1. GaSF (Pnnm), sheet, 2 layers: HISS calculated minimum direct band gap 5.514 eV, reciprocal of the direction-averaged inverse hole effective mass 0.530 mₑ
2. MgLaAu2Zn2(11-20) surface (#164), 4.5 Å thick film: vdW-DF3-opt1 (remark: doubtful: it includes the strain energy of another functional's geometry) surface energy γ 1.11 J/m^2
3. Ti3WMo2B4 (#38), neutral molybdenum-on-titanium antisite (10-fold site), supercell of 30 atoms: DFT (r2SCAN) mean density of states in a window of roughly ±0.4 eV centred on EF 0.304 states/eV per atom
4. ScTiP (#129): DFT (r2SCAN) cell length a 3.752 angstrom, lattice parameter c 7.080 angstrom, volumetric mass density 4.124 g/cm³, mean distance to the closest neighbouring atom 2.656 angstrom, minimum atomic pair distance r_min 2.613 angstrom
5. MgCuP (#186): DFT-PBEsol heat of formation -0.42 eV atom⁻¹
6. Y6ScAlN8 (#10), neutral yttrium vacancy (site 1 of 4), supercell of 32 atoms: DFT (r2SCAN) (remark: doubtful: the moment doesn't fit the electron count, so bands are partly filled on this k-mesh) net μ_spin per cell 1.908 μB, largest local magnetic moment (spin contribution) 0.368 μB
7. Cu2InSe2S(010) surface (#9), 5.9 Å thick film: DFT (r2SCAN) mean density of states in a window of roughly ±0.2 eV centred on EF 0.836 states/eV per atom
8. ZrTi3Fe4 (P4/mmm), neutral Fe-on-Ti antisite (site 3 of 3), 32-atom cell: optPBE-vdW mean density of states in a window of roughly ±0.4 eV centred on EF 0.539 states/eV per atom, near-EF spin polarization 10.76 %, net μ_spin per cell 4.755 μB, largest local magnetic moment (spin contribution) 2.811 μB
9. K2LiAg3V2O8 (#81): DFT-PBEsol heat of formation -1.69 eV atom⁻¹
10. Al3Ga3S6TeSe2 (#8): DFT (r2SCAN) (remark: doubtful) conduction-band effective mass 0.28 mₑ
11. Ca2Ta2O7 (Fd-3m), C substituting for O (next to 4 Ca), 1 in 28: hybrid DFT (HSE06) calculated largest Eg near the Fermi energy 1.478 eV, calculated energy separation between the highest filled and lowest empty states 1.478 eV, net μ_spin per cell 2 μB
12. HfGaAl2 (I4/mmm), Cd substituting for Al, 1 in 18: r2SCAN+SOC mean density of states in a window of roughly ±0.4 eV centred on EF 0.306 states/eV per atom
13. Sc2ZnGa(110) surface (#225), 11.7 Å thick film: hybrid DFT (HSE06) work function Φ 4.04 eV
14. Co5CuGa4 (P4/mmm): MACE-MPA-0 (machine-learned potential) (remark: without LO-TO splitting) top zone-centre optical mode 229 cm⁻¹
15. La2Ni2GeSi (#187): DFT (r2SCAN) cell length a 4.083 angstrom, lattice parameter c 8.698 angstrom, volumetric mass density 6.558 g/cm³, mean distance to the closest neighbouring atom 2.635 angstrom, minimum atomic pair distance r_min 2.357 angstrom
16. Ti6CoS2 (P-62m): DFT-PBEsol cell length a 6.670 angstrom, lattice parameter c 3.265 angstrom, volumetric mass density 5.416 g/cm³, mean distance to the closest neighbouring atom 2.469 angstrom, minimum atomic pair distance r_min 2.354 angstrom
17. Ti3Pt3Ge2Si (#189): DFT-PBEsol heat of formation -0.89 eV atom⁻¹
18. RuRhCoNi2 (#8): DFT (r2SCAN) mean density of states in a window of roughly ±0.4 eV centred on EF 1.141 states/eV per atom, near-EF spin polarization -20.17 %, largest local magnetic moment (spin contribution) 2.063 μB, RuRhCo3–RuRhNi3 mixing energy (Cm endmembers as reference) 4.701 meV atom⁻¹
19. Mg2Cd2S3Se(010) surface (#8), 8.2 Å thick film: hybrid DFT (HSE06) ionization potential (IP) 6.72 eV
20. Ta8Nb5(100) surface (#2), 10.5 Å thick film: hybrid DFT (HSE06) mean density of states in a window of roughly ±0.2 eV centred on EF 0.870 states/eV per atom
21. MnCu3Te4 (#215), neutral copper vacancy, vs. pure elements, 32 atoms/cell: DFT-PBEsol defect formation enthalpy ΔHf 0.57 eV
22. La6SiGe2Se3 (#12), neutral germanium vacancy, supercell of 36 atoms: DFT (r2SCAN) net μ_spin per cell 0.003 μB, largest local magnetic moment (spin contribution) 0.048 μB
23. ScSbTe(100) surface (#139), 4.1 Å thick film: r2SCAN+D3(BJ) ionization potential (IP) 5.12 eV
24. BiInSb2Se6 (#8), two-dimensional structure, 2-layer stack: HSEsol calculated minimum direct band gap 1.212 eV, reciprocal of the direction-averaged inverse hole effective mass 0.789 mₑ
25. LuScMn4C4 (#22): PBEsol+DMFT largest paramagnetic-state d-shell local moment at long times 0.367 μB, maximum short-time (τ = 0) d-shell moment 1.894 μB, mass enhancement m*/m 1.400
26. YNbAsO(100) surface (#129), 7.9 Å thick film: hybrid DFT (HSE06) (remark: doubtful: it includes the strain energy of another functional's geometry) surface energy γ 1.56 J/m^2
27. Al2MnWO8 (Cmmm), (010) surface, 9.7 Å film: DFT (r2SCAN) surface energy γ 0.48 J/m^2
28. Cu3ScIn2O6 (C2/m): optPBE-vdW conduction-band effective mass 0.60 mₑ
29. Sr2TiRuO6 (#225), barium on the strontium site, 1-in-8 replacement: DFT (r2SCAN) (remark: doubtful) mean density of states in a window of roughly ±0.4 eV centred on EF 0.229 states/eV per atom
30. Na4In4As3P (#1): hybrid DFT (HSE06) mean interatomic distance between arsenic and its 7 nearest neighbouring atoms 2.927 angstrom
31. Hf2Zr2C3 (#2), neutral zirconium-on-hafnium antisite, supercell of 28 atoms: DFT (LDA) mean density of states in a window of roughly ±0.4 eV centred on EF 0.349 states/eV per atom
32. Sr3Au4Cu2 (#12), neutral oxygen interstitial defect, supercell of 27 atoms: mBEEF mean density of states in a window of roughly ±0.4 eV centred on EF 0.329 states/eV per atom